First-principles data

[r2SCAN+rVV10] Tl₈TiO₆(11-23) surface [R-3, #148]: surface energy = 0.32 J/m2
[r2SCAN+rVV10] Sr3AgAsTe2 [P63/mmc], (10-12) surface: surface energy = 0.82 J/m2
[DFT (r2SCAN)] Cu₅Nb₄O₁₂(11-1) surface [C2/m, #12]: surface energy = 0.76 J/m2
[DFT (r2SCAN)] MoBe₂(001) surface [I4/mmm, #139]: surface energy = 2.13 J/m2
[DFT (r2SCAN)] Heusler ScPd₂Sn(111) surface: surface energy = 1.41 J/m2
[r2SCAN+rVV10] KGdO₂(10-17) surface [R-3m, #166]: surface energy = 0.86 J/m2
[DFT (r2SCAN)] Mg2Ni3Pt [R-3m], (0001) surface: surface energy = 1.74 J/m2
[DFT (r2SCAN)] Ba₇Cl₂F₁₂(11-20) surface [P-6, #174]: surface energy = 0.55 J/m2
[DFT (r2SCAN)] MoCoGe [F-43m], (331) surface: surface energy = 1.81 J/m2
[r2SCAN+U] K2Ni2Ti2O7 [P-31m], (20-21) surface (remark: perhaps lowered by a distortion): surface energy = 0.67 J/m2
[DFT (r2SCAN)] Mg₂CuIn₈(112) surface [P4/mmm, #123]: surface energy = 0.46 J/m2
[DFT (r2SCAN)] BaLaAlTiO₆(211) surface [F-43m, #216]: surface energy = 1.24 J/m2
[DFT (r2SCAN)] Hf₂ZrOs₃Ir₃Al₃(0001) surface [P3m1, #156] (remark: may be polar): surface energy = 2.95 J/m2
[DFT (r2SCAN)] ZnWN₂(10-10) surface [P6₃mc, #186]: surface energy = 2.17 J/m2
[DFT (r2SCAN)] LiCrSiO4 [Pnma], (120) surface: surface energy = 1.45 J/m2
[DFT (r2SCAN)] LaIr₂B₂(010) surface [Fddd, #70]: surface energy = 1.60 J/m2
[DFT (r2SCAN)] Tl₂PdSnSe₄(110) surface [I4/mcm, #140] (remark: may be polar): surface energy = 0.42 J/m2
[DFT (r2SCAN)] In₂GaAlAs₄(102) surface [I-4, #82]: surface energy = 0.67 J/m2
[r2SCAN+rVV10] SnGe₄(132) surface [I4₁/a, #88]: surface energy = 1.19 J/m2
[DFT (r2SCAN)] Fe₂Co₄ZnAl(001) surface [P4/mmm, #123]: surface energy = 2.28 J/m2
[DFT (r2SCAN)] La₅Sn₃C(11-20) surface [P6₃/mcm, #193]: surface energy = 0.87 J/m2
[DFT (r2SCAN)] FeNi₅Ge₃(0001) surface [P6₃/mcm, #193]: surface energy = 1.38 J/m2
[DFT (r2SCAN)] Nb₁₂InPbSi₄C₆(11-20) surface [P-6, #174]: surface energy = 1.89 J/m2
[r2SCAN+rVV10] Na₃Ba₄AgTe₄F₄(111) surface [P-42m, #111]: surface energy = 0.56 J/m2